{"formula": "r-boron nitride", "case": "biaxially strained by +2% in the (0001) plane, cell otherwise fixed", "xc": "GFN1-xTB (tight binding)", "frequency of the lowest Γ-point optical mode (negative values denote imaginary frequencies) [cm^-1]": 652.8}